r²SCAN gives Co2Hf2NbN5 in P1 a volume of 10.9 Å³/atom.